First-principles data

[r²SCAN+rVV10] ZrSnS4 (space group Pmn21): energy above the hull (EAH) = 68 meV atom⁻¹, cohesive energy = 4.72 eV atom⁻¹, density = 4.02 g/cm^3, spin-orbit-corrected formation energy per atom = -1.088 eV atom⁻¹
[r²SCAN with HSE06 band edges] tetragonal O2Pr2Te (space group I4/mmm, #139), point defect H_i, in the growth that favours it most: defect formation enthalpy with the Fermi energy at midgap = 1.59 eV